Computed values

crystal & space group & case & method & remark & result \\
\hline
freestanding HfO$_2$ membrane with (111) faces and 5 cation layers, derived from the polar oIII polymorph (Pca2_1) & - & c as the polar axis, negative surface decorated with H⁺ and positive surface with OH⁻, 3 of each per 1×2 cell of area 90 Å² & PBEsol on r2SCAN+rVV10 geometries & not checked against measurements; sensitive to the arrangement of H & vacuum level (VL) offset of the +P face with respect to the −P face 0.77 eV \\
the fourth transition state in the aqueous cleavage of the Si-Si bond of SiH-Si across the dimer of a nine-atom cage cut from Si(100) and capped with H (a cluster model of silicon) by F⁻ & - & 3 further explicit waters, etchant at 1 mol/L, associative path; at this point: H transfer & ωB97M-V/SMD//B3LYP-D4 & - & IAO net charge q(Si) of the central atom 0.75 e; partial charge on the leaving silicon from intrinsic atomic orbital analysis -0.21 e \\
Gd-doped monoclinic ZrO$_2$ (P21/c) with Gd on 6.25% of cation sites and charge-compensating vacancies on 1.56% of O sites & - & in-plane lattice fixed to the polar phase's (001) plane at +1% biaxial strain, most stable orientation of this phase, one Zr$_{30}$Gd$_2$O$_{63}$ special quasirandom structure & DFT-LDA & not checked against measurements & energy above the polar Pca2_1 film -28.4 meV per formula unit \\
N on O's site in amorphous In-Ga-Zn oxide (In:Ga:Zn = 3:2:1) & - & at an O site originally bonded to Ga at 1.98 Å, Ga at 2.11 Å, In at 2.12 Å, In at 2.19 Å & HISS & a learned potential made the glass; not checked against measurements, and a related check on crystals missed; one site in one model & reaction energy ΔE for V_O (charge 0) + ½N$_2$ → filled site (charge -1) with E$_F$ at the conduction band minimum (negative if favourable) -0.15 eV; reaction energy ΔE for V_O (charge +2) + ½N$_2$ → filled site (charge -1) with E$_F$ at the conduction band minimum (negative if favourable) -0.78 eV \\
the gas-phase reaction SiHF3 → SiF3 + H & - & - & a collision-limit estimate on ωB97M(2)//PBE0-D3(BJ) & not checked against measurements & log10 of an upper bound on the high-pressure rate constant in s⁻¹ at 200 °C -29.4; log10 of an upper bound on the high-pressure rate constant in s⁻¹ at 300 °C -21.3; log10 of an upper bound on the high-pressure rate constant in s⁻¹ at 400 °C -15.6 \\
clean amorphous InGaZnO$_4$ & - & Zr atom (in C9H17N2Zr; bonded to 2 N and 5 C, and to O of the surface) of reacted ZrCp(NMe2)3 (split into C9H17N2Zr (on O and Zn) and C2H6N (on Ga)), 0.86 nm⁻² coverage & r2SCAN ΔSCF on r2SCAN+rVV10 geometries & not checked against measurements; one small patch, and a learned potential made the glass; other products may be lower; less sure, as electrons probably drifted into a level that the hole pulls down; less sure for a transition metal in a compound & core-level Zr 3d5/2 binding-energy shift (relative to Zr bonded to 3 N and 5 C in gaseous ZrCp(NMe2)3) 2.02 eV; final-state (screening) part of the Zr 3d5/2 shift (relative to Zr bonded to 3 N and 5 C in gaseous ZrCp(NMe2)3) -0.86 eV \\
wurtzite gallium(III) nitride & - & Sr$_{\mathrm{Ga}}$ defect, ground-state structure at each charge state q & HSE & not checked against measurements & (+1/0) charge transition level above the VBM at -1.5% hydrostatic volume change 0.252 eV; (+1/0) charge transition level above the VBM at +1.5% hydrostatic volume change 0.280 eV; (+1/0) charge transition level above the VBM at -2% biaxial strain in the (001) plane 0.197 eV; (+1/0) charge transition level above the VBM at +2% biaxial strain in the (001) plane 0.192 eV; defect level E(+1/0) − E$_v$ in the most stable orientation, uniaxially stressed along [100] to -1% strain 0.210 eV; defect level E(+1/0) − E$_v$ in the most stable orientation, uniaxially stressed along [100] to +1% strain 0.238 eV \\
HI on the (111) surface of copper & - & - & detailed balance with unit sticking on r2SCAN+rVV10//rev-vdW-DF2 & the same calculation in rev-vdW-DF2 missed its lab check on binding energies & common logarithm of the desorption rate coefficient k$_{des}$ in s⁻¹ at 200 °C 9.6; common logarithm of the desorption rate coefficient k$_{des}$ in s⁻¹ at 300 °C 10.2; common logarithm of the desorption rate coefficient k$_{des}$ in s⁻¹ at 400 °C 10.7 \\
excess Ir atom in non-crystalline Zr$_{41}$Si$_{11}$N$_{48}$ & - & starting positions at the largest voids, after relaxation, mean over sites & PBEsol on r2SCAN geometries & the same calculation in r2SCAN missed its lab check; a learned potential made the glass; single hops understate the barrier to diffusion & activation energy of the lowest-barrier elementary jump 1.26 eV; formation energy of the saddle-point configuration of the lowest-barrier hop, with μ_Ir = E(bulk Ir) 1.13 eV \\
gaseous GaCl2(NMe3) & - & name: dichloro(trimethylamine)gallium & ωB97M-V//ωB97X-D3(BJ) & - & change in cation energy upon geometry optimization from the neutral structure -1.30 eV; energy of the relaxed anion relative to the anion at the neutral geometry -1.00 eV \\
CH$_3$NCH* dissociation to CH$_3$N* + CH* on NbSi$_2$(10$\bar{1}$2)-Si & - & - & r2SCAN+rVV10//rev-vdW-DF2 & the same calculation in rev-vdW-DF2 missed its lab check & intrinsic activation energy of the surface step, from the adsorbed reactant 0.68 eV \\
α-cristobalite SiO2(101) with 4.9 F per nm² & - & etch step (*O)SiF3 + *Si-F → *O-*Si + SiF4(g) (SiF4 leaving, with a neighbour's F; once the site has reacted with 2 HF), 1.63 nm² cell & r2SCAN+rVV10 & - & zero-point vibrational energy correction to the activation barrier -0.02 eV; ΔZPE of reaction with the products at infinite separation -0.04 eV \\
gaseous CoCl(CO)2 & - & name: dicarbonylchlorocobalt & ωB97M-V//ωB97X-D3(BJ) & the singlet is spin-contaminated, so the true gap is probably about twice this & singlet–triplet electronic energy gap (E$_S$ − E$_T$) 0.55 eV \\
self-trapped holes (a peroxide at charge +2) in amorphous In-Ga oxide (In:Ga = 3:1) & - & on atoms within a few Å of an O site at the top of the valence band, originally bonded to In at 2.05 Å, In at 2.14 Å, In at 2.19 Å & HSE06 (relaxed in HSE06) & a learned potential made the glass; not checked against measurements, and a related check on crystals missed; one site in one model; a lower form of another sort isn't counted & (2+/1+) CTL below the CBM 0.18 eV; (1+/0) CTL below the CBM 1.95 eV; (2+/1+) CTL above the VBM 2.05 eV; (1+/0) CTL above the VBM 0.28 eV \\
single Al atom on freestanding 1T-HfS$_2$ monolayer with one S vacancy in the top S layer & - & - & HSE06+rVV10 on r2SCAN+rVV10 geometries & the same calculation in r2SCAN+rVV10 missed its lab check & E$_{sheet}$ + E$_{free}$ atom − E$_{sheet}$+atom at the most stable site 2.71 eV; transition-state energy for penetration relative to the free atom -0.37 eV; energy of the most strongly bound site measured from the adatom state on the pristine sheet -0.35 eV; saddle-point energy for permeation through the sheet, relative to an adatom on the pristine sheet 1.99 eV \\
gas-phase dissociation AlMe(OtBu) → AlMe + OtBu & - & - & PBE0-D3(BJ)//ωB97X-D3(BJ) & not checked against measurements & bond strength (BDE, 0 K) 3.42 eV \\
calcium disilicide & R$\bar{3}$m, #166 & random distribution of calcium vacancies, c = 6.1/100 per lattice site, or 18% relative to Ca sites only & GGA-PBEsol & - & minimum interatomic distance r$_{min}$ for Ca-Ca pairs 3.72 Å; closest Ca···Si contact 2.88 Å; minimum interatomic distance r$_{min}$ for Si-Si pairs 2.30 Å \\
F guest atom in an interstitial hole of the asymmetric 70° (10 $\bar{6}$ $\bar{4}$ 1)/(8 $\bar{6}$ $\bar{2}$ $\bar{9}$) grain boundary of A3 (hcp) Ru & - & position 2 in the MLIP stability order of 79 sites (most stable = 1), coverage of 0.99 solute atoms per nm² & GGA-PBEsol & not checked against measurements & segregation energy relative to the most stable bulk Ru site (negative = bound) -2.81 eV \\
Si-Si bond oxidation in an aqueous medium with HO$_2$⁻ as the oxidant (silicon represented by a Si(OH)F$_2$-SiH$_3$ cluster) & - & 3 additional explicit water molecules, 1 M etchant, stepwise oxidation & ωB97M-V/SMD//B3LYP-D4 & this method missed its lab check & ΔE‡_elec(gas) contribution to ΔG‡ (25 °C) 34.2 kJ/mol; solvation part of ΔG$_{act}$ (continuum model, T = 25 °C) 11.0 kJ/mol; zero-point component ΔE$_{ZPE}$ of the Gibbs activation energy at 25 °C -14.5 kJ/mol; thermal enthalpy term in the activation free energy at 25 °C -2.7 kJ/mol; entropic contribution (−TΔS‡) to the Gibbs free energy of activation at 25 °C 6.9 kJ/mol \\
gaseous Ti(SH)4 & - & name: tetrakis(sulfanyl)titanium & binary-encounter-Bethe (BEB) theory on Hartree-Fock orbitals with an ωB97M-V threshold & not checked against measurements; Hartree-Fock's electronic state may differ from DFT's & total electron-impact ionization cross section at 10 eV 0.0578 Å²; total electron-impact ionization cross section at 12 eV 0.985 Å²; total electron-impact ionization cross section at 15 eV 3.67 Å²; total electron-impact ionization cross section at 20 eV 8.44 Å²; total electron-impact ionization cross section at 30 eV 14.1 Å²; total electron-impact ionization cross section at 50 eV 18.1 Å² \\
bare NiSi(010), in the setting Pnma, whose b is the shortest axis & - & O atom (bonded to C) of intact adsorbed CO2, coverage 0.89 per nm² & RPBE ΔSCF on r2SCAN+rVV10 geometries & not checked against measurements; the thin slab distorts; the surface is metastable, as it has a lower form & O 1s core-level shift (CLS) from O bound to C in gas-phase CO$_2$ after conversion to the vacuum scale by adding the adsorbate-free surface's work function -6.14 eV \\
the gas-phase reaction TaCl4(Me-amd) → TaCl4 + Me-amd & - & Me-amd: N,N'-dimethylacetamidinato & r2SCAN-D4//PBE0-D3(BJ) & not checked against measurements & bond dissociation enthalpy at 298 K 367.3 kJ/mol \\
gaseous WCpH⁻ & - & anion of: (cyclopentadienyl)hydridotungsten & ωB97M-V//ωB97X-D3(BJ) & - & spin degeneracy of the electronic ground state 2 \\
β-Si$_3$N$_4$(0001) with a mixed termination of 6.0 NH$_2$ nm⁻² and 6.0 NH nm⁻² & - & etch step (*N)2(*NH)SiBr + HF(g) → (*N)2SiBrF···*NH2 (HF adding across the Si-N back bond (to *NH)), lateral cell size: 1.50 nm² & HSE06-D3(BJ)//r2SCAN+rVV10 & - & calculated electronic gap of the starting thin slab model, counting surface states 4.42 eV; vacuum-aligned HOMO level of the starting slab -5.16 eV; E$_{LUMO}$ − E$_{vac}$ of the slab before reaction -0.74 eV; calculated band gap of the thin slab at the transition state, including surface states 4.46 eV \\
the reaction Ta(NH)Br3* → TaNBr3* + H* on N-terminated ε-TaN(10-11) & - & - & RPBE//rev-vdW-DF2 & this method puts whole depositions too far uphill & energy of reaction with all species adsorbed separately -1.35 eV \\
Ta & Im-3m & free-standing 1.81 nm thick (111) film, 19 atomic layers & RPBE on rescaled r2SCAN geometries & this method missed its lab check on elements' work functions & work function Φ 3.62 eV \\
solid Ni(C4H11NO)(acac)2 (C4H11NO has SMILES CN(C)CCO) & - & P$\bar{1}$ phase, molecular solid, 2 formula units in each primitive cell & r2SCAN+rVV10//rev-vdW-DF2 & the same calculation in rev-vdW-DF2 missed its lab check on differences between like compounds & static sublimation energy without vibrational contributions 161.6 kJ/mol; subl. enthalpy (298 K) 156.6 kJ/mol \\
w-Al$_{0.67}$Sc$_{0.33}$N:B with B at 8.33% of cation sites & - & ε = -2% (biaxial), (0001) film, Al$_{28}$Sc$_{16}$B$_4$N$_{48}$ SQS supercell, collective wurtzite-to-wurtzite inversion via the layered-hexagonal geometry & DFT-LDA & not checked against measurements & energy barrier to polarisation reversal, ΔE$_b$ 247.4 meV per formula unit; total energy change on polarization reversal with the dopant configuration frozen 14.8 meV per formula unit \\
clean Co(0001) & - & reaction CoCp2 → Co(C5H5)* + C5H5* (CoCp2 = bis(cyclopentadienyl)cobalt), 0.84 nm² supercell, gas pressure 10 Pa & transition-state theory on rev-vdW-DF2//r2SCAN+rVV10 & this method missed its lab check on sticking probabilities; from a constrained structure, not a true saddle; with estimated vibrations & log10(k$_{rev}$/s⁻¹) at 250 °C -6.5; log10 of the fraction of impinging molecules that react at 250 °C 0.0 \\
NH$_2$* + O* → NH* + OH* on Si-terminated C54-TiSi$_2$(111) & - & - & RPBE//rev-vdW-DF2 & not checked against measurements & energy of reaction with all species adsorbed separately 0.65 eV \\
rhombohedral-stacked WSe$_2$ bilayer in the AbA BcB configuration & - & ε$_{biaxial}$ = +2%, registry given bottom first, anions in caps & rev-vdW-DF2 & not checked against measurements & potential step ΔV (upper minus lower vacuum) -61.1 mV; rigid-layer shear mode frequency 15.3 1/cm; wavenumber of the rigid-layer breathing mode 25.8 1/cm; energy separation of the two uppermost valence bands at the K point 70 meV; change in average atomic-site electrostatic potential from the bottom layer to the top layer -59.8 mV \\
cleavage of the HfCl$_2$Br–Cl bond in gas-phase HfCl$_3$Br & - & - & CCSD(T)//ωB97X-D3(BJ) & not checked against measurements & bond strength (BDE, 0 K) 5.19 eV \\